First-principles data

crystal & symmetry & case & method & remark & result \\
\hline
the reaction O2* → 2 O* on Rh(111) precovered with 1.9 (Cp) per nm² & - & 1.57 nm² cell & optB88-vdW//rev-vdW-DF2 & the same calculation in rev-vdW-DF2 missed its lab check on clean surfaces' barriers & activation barrier from the adsorbed reactant 0.05 eV; reverse activation barrier from the separately adsorbed products 2.58 eV \\
substitutional W (on Si) at the (011) twin interface in Strukturbericht C54 TiSi$_{2}$ & - & solute coverage 0.88 nm⁻², axes a < b < c & r2SCAN + Landauer transport & this method missed its lab check on pure metals' clean boundaries; may not be converged & specific resistance added to the clean boundary's 0.237 fΩ m²; specific resistance 1.06 fΩ m²; mean electron reflection probability 39.4 %; Landauer conductance per area 0.3706 ×10¹⁵ S/m² \\
Nb$_{2}$O$_{5}$ glass & - & one Ar atom, deepest energy well in a single cell, centered 2.72 Å from the closest atom of the undisturbed matrix, with a closest contact of 2.87 Å between Ar and O & r2SCAN+rVV10 & not checked against measurements; a learned potential made the glass & solution energy (from the free gas, negative if bound) 0.07 eV; zero-point correction to the solution energy 0.02 eV \\
gaseous Ga(C5Me5) & - & name: (pentamethylcyclopentadienyl)gallium & binary-encounter-Bethe (BEB) theory on Hartree-Fock orbitals with an ωB97M-V threshold & not checked against measurements & total electron-impact ionization cross section at 50 eV 26.1 Å²; total electron-impact ionization cross section at 70 eV 27.4 Å²; total electron-impact ionization cross section at 100 eV 26.5 Å²; total electron-impact ionization cross section at 200 eV 20.9 Å²; total electron-impact ionization cross section at 500 eV 12.4 Å²; total electron-impact ionization cross section at 1000 eV 7.57 Å² \\
CHCHCHC* → CHCHC* + CH* on the Ni/Si-terminated NiSi(010) surface (b < a < c) & - & - & RPBE//rev-vdW-DF2 & not checked against measurements; the surface itself rearranges & reaction energy (each species adsorbed separately) 0.14 eV \\
gas-phase dissociative electron attachment e⁻ + Ni(C2Me2)(CO)3 → Ni(CO)3⁻ + MeC≡CMe & - & C2Me2: 2-butyne & ωB97M-V//ωB97X-D3(BJ) & not checked against measurements & thermochemical threshold energy at 0 K -0.36 eV \\
the reaction SiH3OH* → SiH3* + OH* on Mo(321) & - & - & harmonic transition-state theory on rev-vdW-DF2 & this method missed its lab check on barriers; it probably has a faster way to split & log10 of the forward rate constant in s⁻¹ (200 °C) 10.4; log10 of the forward rate constant in s⁻¹ (300 °C) 10.9; log10 of the forward rate constant in s⁻¹ (400 °C) 11.2; log10 of the backward rate constant in s⁻¹ (300 °C, per site at unit coverages) -0.4; log10 of the reaction probability per collision from the gas (300 °C) 0.0 \\
SiO$_{2}$ (silica) & - & Si knock-on, α-quartz type, 4-fold O coordination, 180 atoms per supercell, 0 K, a single 29.7 eV knock-on event about 3° off the compression direction of one of the atom's bonds, at 3° to the vector to a bonded atom and 109° to the c axis, aimed 0.1 Å wide of the O atom 1.6 Å downrange & PBEsol on r2SCAN geometries & not checked against measurements & energy stored in the relaxed damage 8.52 eV \\
(Mg, Zr)-codoped w-GaN with Mg on 16.7% and Zr on 16.7% of cation sites & - & (0001) growth plane, +2% biaxial strain, one quasi-random Ga$_{32}$Mg$_{8}$Zr$_{8}$N$_{48}$ simulation cell, free of domain walls & DFT-r2SCAN & the same calculation in r2SCAN+rVV10 missed its lab check & piezoelectric constant d33,f of a clamped film (along its normal) 11.18 pm/V \\
wurtzite gallium nitride & No. 186 & F-F pair (F$_{i}$–F$_{i}$), charge -1, spin 1/2, about Cs symmetry, nucleus: Ga with 4 N at 1.96 to 1.97 Å, 2.46 Å from the atom with the most spin & r2SCAN on HSE06 geometries & - & quadrupole coupling eQVzz/h of ⁶⁹Ga 5.60 MHz; net spin on the atom (in its Voronoi cell) 0.001 electrons \\
a 5-layer stack of WSe2 in AbA BcB CbC BcB CbC stacking & - & sites lettered from the bottom, anions in capitals & HSE06 on r2SCAN+rVV10 geometries & not checked against measurements & conduction band minimum relative to the vacuum above (at 0.53 of the way from Γ to K) -3.633 eV; share of the conduction band minimum on layer 1 from the bottom 8 %; share of the conduction band minimum on layer 2 from the bottom 22 %; share of the conduction band minimum on layer 3 from the bottom 34 %; share of the conduction band minimum on layer 4 from the bottom 27 %; share of the conduction band minimum on layer 5 from the bottom 10 % \\
β-Si$_{3}$N$_{4}$(0001) surface with 6.0 OH and 6.0 NH groups per nm² & - & surface O atom (bonded to Si, and to Hf of the adsorbate; accepting an H bond from N; 0.1 Å above the adsorbate-free surface's top heavy atom) beside reacted Hf(NMe2)4 (turned into C8H25HfN4 (with H from the slab, on O)), adsorbate coverage of 0.67 per nm² & HSE06 ΔSCF on r2SCAN+rVV10 geometries & its lab check passed, but had no case like this; the surface is metastable, as it has a lower form; other products may be lower & core-level O 1s binding energy (from the vacuum level of the adsorbate-free surface, calibrated to one measured line) 535.73 eV \\
PtAl$_{2}$ (platinum dialuminide) & No. 225 & Al-rich by 0.2 at.% & r2SCAN + transition-state theory with r2SCAN vibrations & this method missed its lab check on diffusion in compounds; a lower path may exist & Arrhenius activation energy at 300 °C of the net-transport (not tracer) diffusivity of Pt 3.90 eV; log10 of the net-transport (not tracer) diffusivity of Pt in cm²/s at 100 °C -49.6; log10 of the net-transport (not tracer) diffusivity of Pt in cm²/s at 300 °C -34.3; log10 of the net-transport (not tracer) diffusivity of Pt in cm²/s at 400 °C -29.0; prefactor of the net-transport (not tracer) diffusivity of Pt 1 cm²/s; activation volume of the net-transport (not tracer) diffusivity of Pt -0.51 atomic volumes \\
gas-phase reaction NbF5(PH3) → NbF5 + PH3 & - & - & ωB97M-V//PBE0-D3(BJ) & not checked against measurements & bond dissociation enthalpy at 298 K 46.3 kJ/mol; Gibbs energy of reaction at 298 K and 1 bar 4 kJ/mol; Gibbs energy of reaction at 500 K and 1 bar -25 kJ/mol; Gibbs energy of reaction at 700 K and 1 bar -54 kJ/mol \\
phosphorus–tantalum neutral-atom pair in isolation & - & lowest potential curve found, separated-atom asymptote set to zero & scalar-relativistic r2SCAN & not checked against measurements & interaction energy (0.25 Å apart) 10188.0 eV; interaction energy (0.3 Å apart) 6472.3 eV; interaction energy (0.35 Å apart) 4326.3 eV; interaction energy (0.4 Å apart) 3004.7 eV; interaction energy (0.45 Å apart) 2134.6 eV; interaction energy (0.5 Å apart) 1535.0 eV \\
amorphous Al2O3 with 7.2 OH per nm² & - & reaction MoOF4 → MoOF3* + F* at a full inhibitor layer of bis(dimethylamino)dimethylsilane (bound by SiMe2(NMe2)2 + H* → SiC4H12N* + C2H7N; 1.8 per nm²), 1.11 nm² cell & optB88-vdW//r2SCAN+rVV10 & not checked against measurements; one patch of a glass that a learned potential made; the slab has a lower form & reaction energy (from the separated reactants to the adsorbed products) -1.36 eV \\
acetic acid adsorbed on bare cubic TaN(100), distorted & - & coverage 0.65 per nm², reacted: split into C2H3O (on Ta) and OH (on Ta), 1 C-O bond opened & vdW-DF2 & the same calculation in r2SCAN+rVV10 missed its lab check; the thin slab distorts; the surface is metastable, as it has a lower form; other products may be lower & reactive adsorption energy from the gas (negative if exothermic) -2.93 eV \\
non-crystalline InGaZnO$_{4}$ formed by cooling at 3 kelvin per picosecond & - & Zn atom (bonded to 4 O; 3.08 Å from the defect) at an O vacancy holding one H (charge +1; as H on metal; the missing O was bonded to 1 Ga and 3 Zn; nearest metals Ga at 1.8 Å, Zn at 1.9 Å, Zn at 2.9 Å, Zn at 3.1 Å and Ga at 3.3 Å) & HSE06 on r2SCAN geometries & such values missed their lab check; a learned potential made the glass; includes a lasting rearrangement of the glass & quadrupole coupling C_Q of ⁶⁷Zn -22.9 MHz \\
amorphous In-Ga-Zn-O (In:Ga:Zn = 2:2:1) & - & O atom (bonded to 2 In, 1 Ga and 1 Zn; 3.61 Å from the defect) at interstitial H (charge -1; as H on metal; nearest metals In at 1.9 Å, In at 2.0 Å, Ga at 2.8 Å, Ga at 3.0 Å and In at 3.3 Å) & LAK on r2SCAN geometries & such values missed their lab check; a learned potential made the glass; usually not the lowest form at this charge & quadrupole coupling C_Q of ¹⁷O -1.74 MHz \\
slab model of the orthorhombic Pca21 ZrO$_{2}$ (010) surface (free-standing, 6 cation layers) & - & polarization along c, fluorine substituted for oxygen 2:1 on both surfaces, 1 O replaced per surface per 27 Å² cell & HSE06 on r2SCAN+rVV10 geometries & this method missed its lab check; the k-mesh can miss a band edge & ionisation energy (from the bulk band edge, mean of both faces) 9.70 eV \\
hydrogen-free a-SiOC containing 9 at.% carbon (Si$_{42}$C$_{10}$O$_{64}$ cell) & - & one He atom, bottleneck of one cell, ring = 6 Si + 1 C + 5 O, d(bottleneck center–nearest atom) = 1.78 Å in the unperturbed host, guest–host d$_{min}$ = 2.16 Å for He···O & r2SCAN+rVV10 & the glass is a bond-switching model & length of the hop over the barrier 7.9 Å; largest net move of an atom of the glass in the hop over the barrier 0.0 Å; barrier of that single hop from its shallower side (at coarser settings) 0.71 eV; barrier of that single hop from its deeper side (at coarser settings) 0.71 eV \\
gaseous IrHCl2 & - & name: dichlorohydridoiridium & ωB97X-D3(BJ) & - & zero-point energy 0.252 eV \\
the gas-phase reaction cyclo[C(CH3)(SiH3)CHCHCHCH] → cyclo[C(CH2)CHCHCHCH] + SiH4 & - & - & CCSD(T)//PBE0-D3(BJ) & not checked against measurements & reaction enthalpy at 298 K 107.6 kJ/mol \\
clean ruthenium (0001) surface & - & reaction [C4H7O]* + HfCp(NMe2)3 → NMe2* + [C4H7O]Hf(C5H5)(NMe2)2* (HfCp(NMe2)3 = (cyclopentadienyl)tris(dimethylamido)hafnium) at a full inhibitor layer of butanal (bound by butanal → C4H7O* + ½ H2; 3.8 per nm²), less one molecule per cell,, surface cell area 1.57 nm² & optB88-vdW//r2SCAN+rVV10 & not checked against measurements & reaction energy (from the separated reactants to the adsorbed products) -1.45 eV \\